{"compound": "Hg2HfZrSi2", "space_group": "P-3m1", "method": "SevenNet-l3i5 (machine-learned potential)", "remark": "doubtful: it relaxed to a cell whose proportions differ from the given one's by over 8%", "elastic stiffness constant C11 [GPa]": 136.1, "elastic stiffness constant C12 [GPa]": 177.2, "elastic stiffness constant C13 [GPa]": 116.5, "elastic stiffness constant C33 [GPa]": 122.4, "elastic stiffness constant C44 [GPa]": 21.32}
{"compound": "Ni₂TiHfSi₄", "space_group": "Pm, no. 6", "method": "MACE-MPA-0 (machine-learned potential)", "G_VRH [GPa]": 58.71, "Hill-averaged Young's modulus [GPa]": 154.3}
{"compound": "In2AlN3", "space_group": "Imm2", "method": "GGA-PBEsol", "V/N [Å³/atom]": 14}
{"compound": "MnCuO₂", "space_group": "P-1, no. 2", "system": "2.5 GPa", "method": "LAK", "remark": "doubtful", "harmonic average of the effective mass of holes over crystal directions [m0]": 2.280}
{"compound": "Pt₂CsSe₃", "space_group": "R-3m, no. 166", "system": "ε_biax = -0.5% in the (0001) plane", "method": "HSE06@PBE", "computed Eg^dir [eV]": 1.764}
{"compound": "NiRu", "space_group": "P4/mmm", "method": "GGA-PBE", "remark": "without LO-TO splitting", "highest-frequency Γ mode without LO–TO splitting [cm-1]": 238}
{"compound": "InCu", "space_group": "P-3m1, no. 164", "system": "keeping the AuIn lattice", "method": "r²SCAN", "⟨dNN⟩ [Å]": 2.622, "mean bond length between the Cu site and its 6 nearest neighbours [Å]": 2.622}
{"compound": "PbO", "system": "sheet", "method": "r²SCAN", "EA [eV]": 1.8}